First-principles data

V₂TiHfGe₂ in Cmcm, no. 63 by DFT-LDA → density of states within about 0.4 eV of the Fermi energy 0.656 states/eV per atom
Cu₄AgLa₂Ge₃ in P4̄m2, no. 115, V_La[0], 30-atom cell by HSE06 hybrid DFT → density of states within about 0.4 eV of the Fermi energy 0.304 states/eV per atom
Sc₆O₅ in C2/m, no. 12, V_O[0] (site 3 of 3), 33-atom cell by HISS → density of states within about 0.4 eV of the Fermi energy 0.372 states/eV per atom
NbMo3S7Se in Pm, neutral Se-on-Mo antisite (next to 6 S), 24-atom cell by r2SCAN+D3(BJ) → density of states within about 0.4 eV of the Fermi energy 0.191 states/eV per atom
BaSr2Y3Ag3In3 in Imm2 by HSE06 hybrid DFT → density of states within about 0.4 eV of the Fermi energy 0.535 states/eV per atom
Ba2PdCu3Sb4 in P-4m2, neutral Cu vacancy (4-fold site), 30-atom cell by HSE06 hybrid DFT → density of states within about 0.4 eV of the Fermi energy 0.343 states/eV per atom
orthorhombic CuSrO₂, As_O (3-fold site), 1 in 16 by WC → density of states within about 0.4 eV of the Fermi energy 0.239 states/eV per atom
Mg2AgGa8 in P4/mmm, neutral Ag-on-Ga antisite (site 2 of 3), 33-atom cell by HSE06 hybrid DFT → density of states within about 0.4 eV of the Fermi energy 0.309 states/eV per atom
Pt4Ni4Ge5Si3 in Cm, Co substituting for Ni (next to 3 Ge and 3 Si), 1 in 8 by HSE06 hybrid DFT → density of states within about 0.4 eV of the Fermi energy 0.238 states/eV per atom
Cu₂GeTe₃ (copper germanium telluride) in Cm, no. 8, Pt_Cu, 1 in 10 by HSE06 hybrid DFT → density of states within about 0.4 eV of the Fermi energy 0.189 states/eV per atom
MoTiS₂Te₂ in P6̄m2, no. 187 by MS-PBEl → density of states within about 0.4 eV of the Fermi energy 0.596 states/eV per atom
Al₇Cu₂Hf₃ in R3̄m, no. 166 by HSEsol → density of states within about 0.4 eV of the Fermi energy 0.284 states/eV per atom
FePtCu2 in P4mm, neutral Cu vacancy (next to 8 Cu and 4 Pt), 32-atom cell by GGA-PBEsol → density of states within about 0.4 eV of the Fermi energy 0.688 states/eV per atom, electron spin polarization in an energy window around E_F -38.37 %, total spin magnetic moment of the cell 23.69 μB, maximum local spin moment 2.798 μB
Ga₅Mg in R32, no. 155 by GGA-PBEsol → density of states within about 0.4 eV of the Fermi energy 0.379 states/eV per atom
MoNb₂Se₂Te₄ in P3m1, no. 156, S_Te (site 3 of 4), 1 in 16 by optB88-vdW (remark: doubtful: the cells may differ in a second way, such as a distortion that only some of them made, so their differences needn't come from the stated change) → density of states within about 0.4 eV of the Fermi energy 0.606 states/eV per atom
GaIrFe in P6̄2m, no. 189, Ir_Ga[0], 27-atom cell by r2SCAN meta-GGA → density of states within about 0.4 eV of the Fermi energy 0.479 states/eV per atom, electron spin polarization in an energy window around E_F -22.40 %, total spin magnetic moment of the cell 30.71 μB, maximum local spin moment 3.294 μB
Ni₂Mo₃N in P4₁32, no. 213 by AM05 (remark: doubtful: the average over energy may be far from the value at the Fermi level itself, and can even change the other way) → density of states within about 0.4 eV of the Fermi energy 0.648 states/eV per atom
Ga₆HfSc in P4/mmm, no. 123 by rev-vdW-DF2 → density of states within about 0.4 eV of the Fermi energy 0.324 states/eV per atom
Ag₅Y₄Mg in P4/mmm, no. 123, Agᵢ[0], 40-atom cell by rMS-RPBEl → density of states within about 0.4 eV of the Fermi energy 0.630 states/eV per atom
HfTaSn2S8 in C2/m, Ge substituting for Sn, 1 in 4 by HSE06+D3(BJ) → density of states within about 0.4 eV of the Fermi energy 0.154 states/eV per atom
SnW₃S₄Se₄ in Pm, no. 6 by HSEsol → density of states within about 0.4 eV of the Fermi energy 0.154 states/eV per atom
MoZr₂Ti₂C₅ in R3m, no. 160, V_C[0] (site 5 of 5), 40-atom cell by BEEF-vdW (remark: doubtful: the average over energy may be far from the value at the Fermi level itself, and can even change the other way) → density of states within about 0.4 eV of the Fermi energy 0.262 states/eV per atom
Al₈Ni₄CoMn₃ in I4/mmm, no. 139 by r2SCAN meta-GGA (remark: doubtful) → density of states within about 0.4 eV of the Fermi energy 0.450 states/eV per atom, electron spin polarization in an energy window around E_F -10.01 %, polycrystalline shear modulus in the Voigt-Reuss-Hill approximation 68.90 GPa, Young's modulus E in the Hill approximation 173.3 GPa, max. Γ phonon freq. (computed cell) 393.4 cm-1, maximum local spin moment 2.971 μB
Mg3Pd3In in R-3m, Au substituting for Pd, 1 in 12 by r2SCAN meta-GGA → density of states within about 0.4 eV of the Fermi energy 0.349 states/eV per atom
Al₃Zn₂ in P3̄m1, no. 164, Ni_Al (next to 6 Al and 6 Zn), 1 in 21 by r2SCAN+SOC → density of states within about 0.4 eV of the Fermi energy 0.382 states/eV per atom
Sr3Hg2SnGe in C2/c by GGA-PBEsol → density of states within about 0.4 eV of the Fermi energy 0.591 states/eV per atom, E_mix (ref. Sr₃Hg₂Sn₂ and Sr₃Hg₂Ge₂, both Immm) 8.088 meV/atom
In₃Pt₂Y₂ in C2/m, no. 12, V_Pt[0], 28-atom cell by HSE06 hybrid DFT → density of states within about 0.4 eV of the Fermi energy 0.513 states/eV per atom
Mo₂Nb₂TaSi₁₀ in Fmmm, no. 69 by HISS → density of states within about 0.4 eV of the Fermi energy 0.213 states/eV per atom
CrMn₂GeS₆ in R3, no. 146, V_S[0] (site 2 of 2), 30-atom cell by HSE06 hybrid DFT → density of states within about 0.4 eV of the Fermi energy 0.192 states/eV per atom, electron spin polarization in an energy window around E_F 42.34 %, total spin magnetic moment of the cell 32.37 μB, maximum local spin moment 4.104 μB
TiYMg₆ in P4/mmm, no. 123 by GGA-PBEsol → density of states within about 0.4 eV of the Fermi energy 0.839 states/eV per atom, electron spin polarization in an energy window around E_F 3.17 %, maximum local spin moment 1.265 μB
NbAuS₃ in Cmcm, no. 63, V_Au[0], 30-atom cell by r2SCAN meta-GGA → density of states within about 0.4 eV of the Fermi energy 0.227 states/eV per atom
Ni₂LaMgP₂ in P3̄m1, no. 164 by DFT-LDA → density of states within about 0.4 eV of the Fermi energy 0.462 states/eV per atom